formula  symmetry  functional  volume [Å³/atom]
Sc2Te  P6_3mc, no. 186  r2SCAN meta-GGA  26